Q: What does DFT (r2SCAN) give for AgNiO2 (P21/m)?
A: The ρ_calc is 7.08 g/cm³, the formation energy ΔE_cp relative to the most competing phases is 46 meV per atom, the atomisation energy per atom is 4.06 eV atom⁻¹ and the electronic DOS g(E_F) is 0.06 per eV per atom.

Task: estimate the r2SCAN+U+rVV10 result for PbFe7(SO4)8(OH)7·H2O (P1).
Answer: ρ_calc 3.62 g/cm³

Task: estimate the r2SCAN+rVV10 result for NaMgH3 (P63/mmc).
Answer: ρ_calc 1.35 g/cm³, formation energy ΔE_cp relative to the most competing phases 85 meV per atom and atomisation energy per atom 2.22 eV atom⁻¹

Task: estimate the DFT (r2SCAN) result for RbScF4 (Ima2).
Answer: ρ_calc 3.16 g/cm³, formation energy ΔE_cp relative to the most competing phases 37 meV per atom and atomisation energy per atom 5.25 eV atom⁻¹

Task: estimate the DFT (r2SCAN) result for sulvanite Cu3NbTe4 (P-43m).
Answer: ρ_calc 6.23 g/cm³ and atomisation energy per atom 3.76 eV atom⁻¹

Q: What does r2SCAN+rVV10 give for Ga5O6N (P63mc)?
A: The ρ_calc is 5.11 g/cm³, the formation energy ΔE_cp relative to the most competing phases is 116 meV per atom and the atomisation energy per atom is 4.88 eV atom⁻¹.

Q: What does DFT (r2SCAN) give for Ag7Au11In2 (Pmm2)?
A: The ρ_calc is 14.74 g/cm³, the formation energy ΔE_cp relative to the most competing phases is 7 meV per atom, the atomisation energy per atom is 3.23 eV atom⁻¹ and the electronic DOS g(E_F) is 0.26 per eV per atom.

Q: What does DFT (r2SCAN) give for LiAl5Sb4Te2 (C2)?
A: The ρ_calc is 4.14 g/cm³, the formation energy ΔE_cp relative to the most competing phases is 38 meV per atom and the atomisation energy per atom is 3.28 eV atom⁻¹.